DFT results

ordered Mg0.5Cd0.5Se (I-42d)
functional: LDA
bulk modulus B: 58 GPa

LiMoC2 (R-3m)
functional: r2SCAN
E_form: 0.50 eV per atom